DFT results

At the HSE06 on r2SCAN geometries level, an O atom (bonded to 2 In and 1 Zn; 3.21 Å from the defect) at an O vacancy with one H 2.2 Å away (charge -1; as H on metal; the missing O was bonded to 3 In and 1 Ga; the metals nearest to the vacant site are Ga at 1.6 Å, In at 2.2 Å, In at 2.5 Å, In at 2.5 Å and Ga at 3.4 Å) in amorphous In-Ga-Zn-O (In:Ga:Zn = 2:1:2) (remark: such values missed their lab check; a learned potential made the glass; it may ionize in a larger cell; metals trap two of the electrons, and in HSE06 such forms are almost never as stable as charge +1) shows a C_Q(¹⁷O) of 4.73 MHz.

At the LAK on r2SCAN geometries level, an O atom (bonded to 3 Ga at 1.83 to 1.91 Å) (the 2nd highest in coupling of 5 such) in amorphous Ga$_2$O$_3$ (a-Ga$_2$O$_3$) (quenched, defect-free, sample ID 5) (remark: such values missed their lab check; a learned potential made the glass) shows a C_Q(¹⁷O) of 5.77 MHz.

According to LAK on r2SCAN geometries, an O atom (bonded to 4 Zn at 1.90 to 2.06 Å) in amorphous In-Zn oxide (In:Zn = 1:3) (defect-free, quenched sample 5) (remark: such values missed their lab check; a learned potential made the glass) has a C_Q(¹⁷O) of 1.92 MHz.

At the r2SCAN level, an O atom (bonded to 3 Ga; 3.77 Å from the defect) at interstitial H (charge -1; as H on metal; nearest metals Ga at 1.5 Å, In at 2.5 Å, Ga at 2.8 Å, Ga at 2.9 Å and Ga at 3.2 Å) in amorphous In-Ga-O with In:Ga = 1:5 (remark: such values missed their lab check; a learned potential made the glass; usually not the lowest form at this charge) shows a C_Q(¹⁷O) of 5.67 MHz and an asymmetry parameter η of the electric field gradient tensor of 0.54.

According to LAK on r2SCAN geometries, an O atom (bonded to 2 Ga and 1 Zn; 3.12 Å from the defect) at an O vacancy (charge +2; the missing O was bonded to 2 Ga and 2 Zn; nearest metals Ga at 2.2 Å, Zn at 2.4 Å, Zn at 2.5 Å, Ga at 2.6 Å and Ga at 3.2 Å) in amorphous Ga-Zn-O with Ga:Zn = 1:1 (remark: such values missed their lab check; a learned potential made the glass; the sign means little, as η is near 1) has a C_Q(¹⁷O) of -3.97 MHz.

According to HSE06 on r2SCAN geometries, an O atom (bonded to 1 Ga and 2 Zn; to 2 Ga and 2 Zn without the defect; 2.26 Å from the defect) at an O vacancy holding one H (charge +1; as H on metal; the missing O was bonded to 1 Ga and 3 Zn; nearest metals Zn at 1.9 Å, Ga at 2.0 Å, Zn at 2.0 Å, Zn at 2.4 Å and Zn at 3.1 Å) in amorphous Ga-Zn-O with Ga:Zn = 1:5 (remark: such values missed their lab check; a learned potential made the glass) has a C_Q(¹⁷O) of 3.97 MHz.

According to HSE06 on r2SCAN geometries, an O atom (bonded to 1 In and 2 Ga; 2.64 Å from the defect) at an O vacancy holding one H (charge -1; as H on metal; the missing O was bonded to 1 In, 1 Ga and 2 Zn; nearest metals Ga at 2.0 Å, Zn at 2.1 Å, Zn at 2.1 Å, In at 2.5 Å and Ga at 3.3 Å) in amorphous In-Ga-Zn-O (In:Ga:Zn = 3:1:2) (remark: such values missed their lab check; a learned potential made the glass; it may ionize in a larger cell; metals trap two of the electrons, and in HSE06 such forms are almost never as stable as charge +1) has a C_Q(¹⁷O) of 4.74 MHz.

At the LAK on r2SCAN geometries level, an O atom (bonded to 3 In and 1 Zn; 3.06 Å from the defect) at interstitial H (charge -1; as H on metal; nearest metals In at 1.8 Å, In at 1.9 Å, Zn at 2.9 Å, In at 3.0 Å and In at 3.2 Å) in amorphous In-Zn oxide (In:Zn = 2:1) (remark: such values missed their lab check; a learned potential made the glass; usually not the lowest form at this charge; the sign means little, as η is near 1) shows a C_Q(¹⁷O) of 1.34 MHz.